Calculations on vanadium (V, which isn't a vacancy) on Al's site in α-Al2O3 (space group R-3c) (net spin 0 μB at charge +2 and 1 μB at charge +1) with HISS (remark: such values missed their lab check) yield a reorganization energy in charge state +2, from the optimized geometry of charge state +1 of 1.32 eV, a Huang–Rhys factor in charge state +2, starting from the geometry of charge state +1 of 17, an effective phonon energy ħΩ in charge state +2, along the +2/+1 configuration coordinate of 71 meV, a reorganization energy in charge state +1, from the optimized geometry of charge state +2 of 1.45 eV, a Huang–Rhys factor in charge state +1, starting from the geometry of charge state +2 of 19 and an effective phonon energy ħΩ in charge state +1, along the +2/+1 configuration coordinate of 71 meV.
With r²SCAN, we obtain for Cu_i at the 30° Ga-core Shockley partial in gallium(III) antimonide (space group F$\bar{4}$3m, #216) (Burgers vector 1/6⟨112⟩, line along ⟨110⟩, glide plane (111), core structure: glide set, with its core atoms paired along the line, one defect per 17.3 Å of line) (remark: this method missed its lab check in Si; includes the potential of a charged line, which depends on the cell) a dislocation binding energy of the defect with charge +1, positive if attractive of 0.49 eV.
With DD-PBE0 on r2SCAN+rVV10 geometries, we obtain for perovskite KNbO3 ((110) film at 0% biaxial strain, space group R3m) (remark: not checked against measurements; one mode may be slightly unstable) a calculated E$_{gap}$ of 3.75 eV.
With r²SCAN, we obtain for tin(IV) oxide (space group P4$_2$/mnm, #136) (rutile-type structure, in tension along [001], other stresses relaxed) (remark: past the first instability in r2SCAN) a dilatation at 22.5% applied strain in tension of 7.5 %, a dilatation at 25% applied strain in tension of 8.7 %, a dilatation at 27.5% applied strain in tension of 9.7 %, a dilatation at 30% applied strain in tension of 10.9 %, a dilatation at 32.5% applied strain in tension of 12.1 % and a dilatation at 35% applied strain in tension of 13.4 %.
With r²SCAN, we obtain for a Pd$_{N}$ center in Ta$_5$N$_6$ (space group P6$_3$/mcm, #193) (remark: not checked against measurements; the ideal crystal is unstable in this method) a solution energy of Pd relative to bulk Pd and N$_2$ of 3.73 eV.
With r²SCAN, we obtain for a Ga dangling bond with three N back-bonds and added NH$_2$ near the SiO$_2$ interface on the polar faces of Al$_{0.25}$Ga$_{0.75}$N (0.6 Å into the Al0.25Ga0.75N from interface 1, the metal face, (0001), of Al0.25Ga0.75N against SiO2) (remark: one site in one model; shallow levels aren't counted; a lower structure may be missing; the passivant also bonds to other atoms; its depth differs with its charge) a stable charge state at the VBM of Al$_{0.25}$Ga$_{0.75}$N of 2 e and a q (E$_F$ at Al$_{0.25}$Ga$_{0.75}$N CBM) of 0.00 e.
Calculations on the reaction AsH3(g) → AsH2* + H* (dissociative adsorption; AsH2 goes to the Ge atom and H to the P atom) at the two atoms of one dimer (bare Ge and bare P) on clean Ge(001)-2×1 (2.56 nm² cell) with RPBE//r2SCAN+rVV10 (remark: r2SCAN+rVV10 missed its lab check on barriers; the adsorbed state is at another site) yield an activation energy from the adsorbed state of 0.83 eV.
With r2SCAN+rVV10, we obtain for EtSH adsorbed on GaAs(100)-(2×2), ending in As-S pairs (coverage 0.78 per nm², intact) an adsorbate net charge from Bader analysis of 0.13 e and an adsorption-induced change in vacuum level, ΔE$_{vac}$ of -0.67 eV.